First-principles data

rev-vdW-DF2//r2SCAN+rVV10 gives the etch step (*CH2)2(*O)SiF + HF(g) → (*CH2)(*O)SiF2 + *CH3 (HF breaking the Si-C back bond; CH2 in place of two of the site's O neighbours) on α-cristobalite SiO₂(101) with 4.9 single Si-OH groups per nm² (1.63 nm² cell) (remark: not checked against measurements) an adsorption energy of the reactant in the initial state, negative when bound of -0.62 eV and a reaction energy from the separated reactants to the product of -0.81 eV.

ωB97M-V//r2SCAN+rVV10 with a CCSD(T) cluster correction predicts that the etch step (*Si)2(*SiH)Si(OH) + H2O(g) → (*Si)(*SiH)Si(OH)2 + *SiH (H2O breaking the Si-Si back bond) on half-OH, half-H terminated Si(100)-(2×1) surface (one of each per dimer, every OH on the same side of the row) (1.18 nm² cell) (remark: not checked against measurements) has an adsorption energy of the reactant in the initial state, negative when bound of -0.62 eV and a reaction energy from the separated reactants to the product of -0.53 eV.